the reaction Hdmap* → dmap* + H* on Ni(111), Hdmap: 1-dimethylamino-2-propanol, dmap: 1-dimethylamino-2-propoxide | harmonic transition-state theory on optB88-vdW//rev-vdW-DF2 (remark: the same calculation in rev-vdW-DF2 missed its lab check on barriers) | log10 of the forward rate constant in s⁻¹ (200 °C): 6.7 | log10 of the forward rate constant in s⁻¹ (300 °C): 7.7 | log10 of the forward rate constant in s⁻¹ (400 °C): 8.3 | log10 of the backward rate constant in s⁻¹ (300 °C, per site at unit coverages): 1.1 | log10 of the reaction probability per collision from the gas (300 °C): -0.1
aqueous cleavage of the Ga-O bond of Ga(OH)2(H2O)-OIn(OH)2(H2O) (a cluster model of an oxide of In, Ga, Zn or Sn, such as IGZO or ITO) by HF with H3O⁺, 3 further explicit waters, etchant at 1 mol/L, its parts already together, a path on which the metal first binds the new group | ωB97M-V/SMD//B3LYP-D4 (remark: this method missed its lab check; includes the metal's uptake of water; the metal may hold too few waters; forms with a further bridge, which can be much lower, were left out) | Gibbs energy of the reactant complex relative to the separated reactants (25 °C): -102.6 kJ/mol | Gibbs energy of the first transition state relative to the separated reactants (Ga-F forms, 25 °C): -49.8 kJ/mol | Gibbs energy of the first intermediate relative to the separated reactants (with the bond whole and a new group other than water on the metal, 25 °C): -120.5 kJ/mol | Gibbs energy of the second transition state relative to the separated reactants (H transfer, 25 °C): -63.2 kJ/mol | Gibbs energy of the second intermediate relative to the separated reactants (with the bond whole and a new group other than water on the metal, 25 °C): -66.2 kJ/mol | Gibbs energy of the product complex relative to the separated reactants (25 °C): -84.6 kJ/mol
indium nitride (InN) (space group P6_3mc, hexagonal), 30° Shockley partial dislocation on the basal plane, Burgers vector 1/3⟨1-100⟩, line along ⟨11-20⟩, glide plane (0001), core structure: glide set, unreconstructed, dipole array with cores 17 Å apart | r2SCAN (remark: not checked against measurements; the cell has little or no gap, so it may not be converged) | smallest bond angle (at the N core): 95 degrees | largest bond angle (at the N core): 131 degrees
clean Si0.25Ge0.75(001)-2×1, band of the antisymmetric deformation of SiH3 bonded to Si (mixed with the scissor of SiH2 bonded to two Si; 3 modes per cell) at the reacting site after the step Si2H6(g) → Si2H5* + H* (at the two atoms of one dimer (bare Si and bare Si)), 2.5 nm² cell | PBEsol (remark: the product may have lower forms) | harmonic wavenumber (intensity-weighted mean): 862 cm-1
clean RuAl(110) surface, surface Ru atom (bonded to 2 H, 6 Al and 4 Ru, and to B of the adsorbate; 0.3 Å above the adsorbate-free surface's top heavy atom) beside intact adsorbed B2H6, coverage 1.00 per nm² | RPBE ΔSCF on r²SCAN+rVV10 geometries (remark: its lab check passed, but had no case like this; its calibration, in a metal, may not carry over; at best metastable, as a reacted form is lower) | core-level Ru 3d5/2 binding energy (from the Fermi level, calibrated to one measured line): 279.15 eV
zinc-blende aluminum phosphide (space group F-43m, cubic), H at an interstitial site, charge +1 | PBEsol (remark: rough, as it relaxed to another structure than r2SCAN's; that move may be an artifact of one k-point) | distance from H to P (the nearest P): 1.45 Å | distance from H to Al (the nearest Al): 1.88 Å | distance from H to P (the 2nd nearest P): 2.85 Å | distance from H to Al (the 2nd to 3rd nearest Al): 2.91 Å
TiN(100) surface carrying 11.2 adsorbed bromine atoms per nm², with no adsorbates beforehand, removal of one surface atom as TiBr3(g), 0.71 nm² cell | RPBE//r²SCAN+rVV10 (remark: not checked against measurements; a rebuilt layer, which a real surface needn't reach; an upper bound) | removal energy (at the easiest site found, with any ligands taken from the surface): 0.82 eV
the bcc W(110) / 11 atomic planes of Ta-terminated rock-salt TaN(111) / bcc W(110) junction, listed from the bottom up, matched at 6:5:6 surface cells, strained by up to 1.3%, each crystal's close-packed rows turned from the last one's by 19° then 19° | r²SCAN + Landauer transport (remark: this method missed its lab check on sharp joins of pure metals; an idealized interface) | specific resistance: 3.53 fΩ m² | mean electron reflection probability: 74.3 % | Landauer conductance per area: 0.2108 ×10¹⁵ S/m²
H3PO4-induced splitting of the Si–N bond in a water-solvated silicon nitride cluster (Si(NH2)3-NH2), 3 further explicit waters, etchant at 1 mol/L, a second alternative to the lowest path found, associative path | r²SCAN-D4/SMD//B3LYP-D4 (remark: this method missed its lab check; ωB97M-V's Si-N barriers are far below those from measured etch rates) | Gibbs energy barrier at 25 °C (largest rise from the reactants or any minimum reached first): 45.7 kJ/mol
perovskite-type SrTiO3/CaTiO3 superlattice with (001) interfaces, 1 and 1 cation planes in turn, stress-free, space group Pmc21 | HSE06 on r²SCAN+rVV10 geometries (remark: not checked against measurements) | calculated band gap: 3.87 eV
V_O in amorphous In-Zn-O (In:Zn = 2:1 at. ratio), mean over sites | DD-PBE0 + transition-state theory with r²SCAN prefactors (remark: a learned potential made the glass; not checked against measurements; only 7 of 32 sites gave a value; in r2SCAN it would probably ionise first at most sites; a larger cell would probably lower r2SCAN's barrier at most sites) | log10 of the lowest-barrier hop's rate per second (charge 0, the vacancy moves, at 100 °C): -5.7 | log10 of the lowest-barrier hop's rate per second (charge 0, the vacancy moves, at 250 °C): 0.0 | log10 of the lowest-barrier hop's rate per second (charge 0, the vacancy moves, at 400 °C): 3.2
non-crystalline In–Ga–Zn oxide with [In]:[Ga]:[Zn] = 1:1:2, O atom (bonded to 2 In and 2 Zn at 2.01 to 2.37 Å), defect-free, quenched sample 2 | r²SCAN with semicore states (remark: such values missed their lab check; a learned potential made the glass) | quadrupole coupling C_Q of ¹⁷O: -2.79 MHz
W(NtBu)2(NMe2)2 adsorbed on fluorinated α-Al2O3(0001), with 15.3 bridging F per nm², coverage 0.73 per nm², intact | ωB97M-V//r²SCAN+rVV10 (remark: not checked against measurements) | adsorption energy (negative if bound): -0.79 eV
reaction SiCl2CH3(a) → SiClCH3(a) + Cl(a) on IrSi(011), Si termination, b < a < c axis convention | harmonic transition-state theory on rev-vdW-DF2 (remark: this method missed its lab check on barriers) | log10 of the forward rate constant in s⁻¹ (200 °C): 12.4 | log10 of the forward rate constant in s⁻¹ (300 °C): 12.4 | log10 of the forward rate constant in s⁻¹ (400 °C): 12.4 | log10 of the backward rate constant in s⁻¹ (300 °C, per site at unit coverages): 7.3
the first transition state in the aqueous cleavage of the Hf-O bond of Hf(OH)3-OHf(OH)3 (a cluster model of HfO2) by HF with H3O⁺, 3 further explicit waters, etchant at 1 mol/L, its parts already together, a path on which the metal first binds the new group; at this point: Hf-F forms | ωB97M-V/SMD//B3LYP-D4 | Hf-O Wiberg bond order (bond to the leaving group): 0.52 | intrinsic atomic orbital charge on the central Hf: 1.80 e | intrinsic atomic orbital charge on the leaving O: -0.80 e | Hf-F Wiberg bond order (forming bond): 0.11
a-In-Zn-O (cation ratio In:Zn = 1:1), O atom (neighbours Zn at 1.93 Å (which has 4 O), In at 2.06 Å (3 O), In at 2.17 Å (5 O); 3.54 Å from the defect) at an O vacancy (charge +1; the missing O was bonded to 3 In; nearest metals In at 1.9 Å, In at 2.1 Å, In at 2.7 Å, Zn at 3.0 Å and Zn at 3.3 Å) | LAK on r²SCAN geometries (remark: a learned potential made the glass; this form is never the stable one in HSE06) | net s spin on the atom (in its PAW sphere): 0.003 electrons | net p spin on the atom (in its PAW sphere): 0.070 electrons
the gas-phase dissociative electron attachment e⁻ + AlMe(O2CH) → AlMe + O2CH⁻ | ωB97M-V//ωB97X-D3(BJ) (remark: not checked against measurements) | thermochemical threshold energy at 0 K: 0.59 eV
lutetium-doped wurtzite GaN (16.7% of cation sites), stress-free, one quasi-random Ga40Lu8N48 cell, lowest unconstrained path found for polarization reversal in 48 formula units | r2SCAN (remark: not checked against measurements) | switching barrier: 94.3 meV per formula unit
monoclinic hafnia, Au dopant on a Hf site, charge 0, spin 1/2, about C1 symmetry, nucleus: Hf with 7 O at 2.07 to 2.16 Å, 2.07 Å from the atom with the most spin | HSE06 (remark: this charge is never the stable one; the isotropic part lacks core polarization) | principal ¹⁷⁷Hf hyperfine value (smallest in size): -22.5 MHz | principal ¹⁷⁷Hf hyperfine value (middle in size): -24.2 MHz | principal ¹⁷⁷Hf hyperfine value (largest in size): -24.7 MHz
surface reaction SiH3SiH(a) → SiH3(a) + SiH(a) over Ni-terminated Ni2Si(100) (δ phase, axes b < a < c) | rev-vdW-DF2 (remark: this method missed its lab check) | activation barrier from the adsorbed reactant: 0.26 eV
H2 adsorbed on tetragonal MoSi2(110) with mixed Mo/Si termination | rev-vdW-DF2 | shortest bond from adsorbate H to surface Mo: 1.90 Å | H-H bond length within the adsorbate: 0.85 Å
tantalum carbide (TaC) (space group Fm-3m, cubic), in tension along [100], other stresses relaxed | PBEsol (remark: past the first instability in r2SCAN) | true tensile stress (at 7.5% tensile strain): 37.0 GPa | true tensile stress (at 10% tensile strain): 42.3 GPa | true tensile stress (at 12.5% tensile strain): 45.1 GPa | true tensile stress (at 15% tensile strain): 45.7 GPa | true tensile stress (at 17.5% tensile strain): 45.3 GPa | true tensile stress (at 20% tensile strain): 44.1 GPa
gaseous NCl2Br, name: bromodichloroamine | binary-encounter-Bethe (BEB) theory on Hartree-Fock orbitals with an ωB97M-V threshold (remark: not checked against measurements) | electron-impact ionization rate coefficient (Maxwellian electrons, kT = 2 eV): 2.3e-16 m³/s | electron-impact ionization rate coefficient (Maxwellian electrons, kT = 3 eV): 2.1e-15 m³/s | electron-impact ionization rate coefficient (Maxwellian electrons, kT = 5 eV): 1.5e-14 m³/s | electron-impact ionization rate coefficient (Maxwellian electrons, kT = 10 eV): 7.9e-14 m³/s
adsorbate-free TiN(100) versus a-Si3N4 with coverages of 4.3 NH2 nm⁻² and 4.3 NH nm⁻², initial uptake of bis(ethylcyclopentadienyl)ruthenium after the inhibitor trimethoxy(phenyl)silane (100 Pa; a layer with a one-molecule gap in each cell wherever it stays), precursor at 10 Pa | transition-state theory on optB88-vdW//r²SCAN+rVV10 (no better than guessing on published processes) (remark: r2SCAN+rVV10 missed its lab check on sticking probabilities; first steps on ideal surfaces, not a film's selectivity; one patch of a glass that a learned potential made; the limits are for a further step that takes 1 s or no time; the slab has a lower form; this approach missed its lab check on selectivity; uptake on Si3N4 is rough; uptake on TiN(100) is rough) | lower limit of log10 of the uptake rate on TiN(100) over that on Si3N4 (150 °C): 18.6 | lower limit of log10 of the uptake rate on TiN(100) over that on Si3N4 (250 °C): 11.6 | lower limit of log10 of the uptake rate on TiN(100) over that on Si3N4 (350 °C): 9.8 | upper limit of log10 of the uptake rate on TiN(100) over that on Si3N4 (150 °C): 20.4 | upper limit of log10 of the uptake rate on TiN(100) over that on Si3N4 (250 °C): 13.9 | upper limit of log10 of the uptake rate on TiN(100) over that on Si3N4 (350 °C): 11.8
clean Ir(111), surface Ir atom (bonded to 9 Ir, and to C and Co of the adsorbate; level with the adsorbate-free surface's top heavy atom) beside intact adsorbed CoCp(CO)2, coverage 0.98 per nm² | RPBE ΔSCF on r²SCAN+rVV10 geometries (remark: its lab check passed, but had no case like this; partly dissociated, with a bond stretched by over 18%; at best metastable, as a reacted form is lower) | core-level Ir 4f7/2 binding energy (from the Fermi level, calibrated to one measured line): 60.62 eV | core-level Ir 4f7/2 binding-energy shift (relative to the substrate's own line): -0.19 eV
gaseous IrBr3 | ωB97M(2)//PBE0-D3(BJ) (remark: a ground state's spin is unsure) | energy of the singlet relative to the triplet: 8.2 kJ/mol | energy of the quintet relative to the triplet: 39.5 kJ/mol
5L MoSe2 (AbA/CaC/AbA/CaC/AbA stacking), sites lettered from the bottom, anions in capitals | optB86b-vdW (remark: not checked against measurements) | lattice constant (fixed at the lone layer's): 3.291 Å | interlayer binding energy (per interface): 24.97 meV/Å² | electrostatic potential step (vacuum above minus below): 0.0 mV | out-of-plane 2D polarization (positive upward): 0.000 pC/m
AlMe3 adsorbed on bare GaN(10-10), coverage 1.01 per nm², intact | r²SCAN+rVV10 (remark: partly dissociated, with a bond stretched by over 18%; at best metastable, as a reacted form is lower in r2SCAN+rVV10) | deformation energy of the surface: 0.90 eV | deformation energy of the adsorbate: 3.68 eV | interaction energy of the deformed adsorbate and surface: -7.01 eV | nonlocal dispersion term of the adsorption energy: -0.41 eV
the gas-phase dissociation ZnMe(NSi2H6) → Zn(NSi2H6) + CH3 | CCSD(T)//ωB97X-D3(BJ) (remark: not checked against measurements) | bond dissociation energy at 0 K: 3.33 eV
clean Pt(111), reaction C5H14NSi* + H2O → SiMe3(NMe2) + OH* at a full inhibitor layer of (dimethylamino)trimethylsilane (bound by SiMe3(NMe2) → SiC5H14N* + ½ H2; 1.8 per nm²), 1.67 nm² cell | r²SCAN+rVV10 | Bader charge of the reacting C atom at the transition state: -1.08 e | Bader charge of the reacting N atom at the transition state: -1.33 e | Bader charge of the reacting O atom at the transition state: -1.05 e | Bader charge of the reacting H atom at the transition state: 0.40 e
SrPdTl2 (space group Cmcm), r2SCAN structure, axes a < c < b | r²SCAN + spin-orbit coupling + Boltzmann transport with a constant mean free path (remark: the same calculation in r2SCAN missed its lab check; a component's sign depends on the scattering that is assumed) | ordinary weak-field Hall coefficient at 295 K (negative if electron-like) (field along a): -5.52 ×10⁻¹⁰ m³/C | ordinary weak-field Hall coefficient at 295 K (negative if electron-like) (field along b): 1.45 ×10⁻¹⁰ m³/C | ordinary weak-field Hall coefficient at 295 K (negative if electron-like) (field along c): -1.92 ×10⁻¹⁰ m³/C | ordinary weak-field Hall coefficient at 295 K (negative if electron-like) (averaged over directions): -2.00 ×10⁻¹⁰ m³/C
Si(100)-(2×1):H,NH2 with one of each on every dimer and all NH2 along the same edge of the row, reacted HBr (split into Br (with no bond to the surface) and H (on N)), coverage 0.85 per nm² | r²SCAN on r²SCAN+rVV10 geometries (remark: other products may be lower) | shift of the vacuum level by the adsorbate (relative to the adsorbate-free surface): 0.80 eV